DFT results

formula	system	theory	remark	length of the O-Al bond to the substrate [Å]	length of the O-Ni bond to the substrate [Å]	perpendicular height above the outermost heavy atom of the adsorbate-free substrate [Å]
bare (110) face of NiAl	O atom (bonded to 2 Al and Ni of the surface; one of 2 alike) of reacted O2 (split into 2 × O (on Al and Ni)), coverage 1.08 per nm²	r²SCAN+rVV10	other products may be lower	1.80	1.96	1.0